Calculated properties

Formula, Symmetry, Case, Functional, Remark, Calculated band gap [eV]
ZnNi3Mn2, P-3m1, -, BEEF-vdW, -, 0.00
DyCuPb, P63mc, -, HSE06, -, 0.00
BaCdAsF, P4/nmm, -, LDA (VWN), -, 0.83
Pd2CuSn4, R-3m, +2% biaxial strain in the (11-20) plane, HSE06, -, 0.00
Ta3MoN2, P-3m1, P-3m1 order with 25% unlike pairs, HSE06, -, 0.00
C2P2O6S2, C2/c, 6 GPa, HISS+SOC, -, 3.21
AsSF, P2_1, -, r2SCAN+D3(BJ), -, 2.57
C6H4N2O, P21/c, at 1 GPa, LDA, -, 2.45
Pd2ZrMg, Cmmm, -, HSE06, -, 0.00
SnPS3, R-3, -, HSE06, -, 2.12
NiCaSi2, P6_3/mmc, under uniaxial strain of +2% in the [0001] direction, LDA, -, 0.00
VLuPO, Pmma, (100)-plane biaxial strain: +2%, HSE06, -, 1.21
La5As3, P6_3/mcm, -, PBEsol, -, 0.00
Ti2HfSe6, C2/m, -, HSE06, -, 0.54
C2H4Sb4, P2_1/c, (010)-plane biaxial strain: +1%, HSE12s, -, 0.00
In7Te, Fm-3m, +1.6% uniaxial strain along [111], HSE12s+SOC, -, 0.00
MgCdTe2, Amm2, -, SOGGA, -, 1.41
SnCdCu2S3Se, P1, -, HSE06, -, 0.97
bismuth bromide (BiBr3), P2_1/c, under uniaxial strain of -0.5% in the [010] direction, rev-vdW-DF2, -, 2.61
bromine (Br), I4/m, -, HSE06+D3, -, 2.91
In3Cu2Ag4Au3, P3m1, -, HSE06, -, 0.00
Ga2Ni4YLa, P-6m2, -, HLE17, -, 0.00
GaMnSi, Pnma, -, HSE06, -, 1.82
GaCoRuTa, P-43m, -, HSE03, -, 0.00
SnPb3SeTe2S, Pmm2, -, GW (G0W0 from HSE06), "doubtful: the k-points may have missed a band edge, or a crossing of bands", 0.60
Sc3FeN, Pm-3m, -, PBEsol+DMFT, -, 0.00
BaOsGeO6, P312, -, HSE06, -, 1.41
Zn4AgBa5, P4/mmm, -, HSE06, -, 0.00
CH4N2S, Pmc21, -, HSE06+D3, -, 4.59
Cd2SSe, R-3m, -, HSE06, -, 0.63
TaHf2S2Se4, P3m1, "uniaxial strain ∥ [0001]: +1.6%, transverse dimensions constant", HSE06, -, 0.00
AgAuCl6, P312, 1 GPa, ωB97X, doubtful, 5.46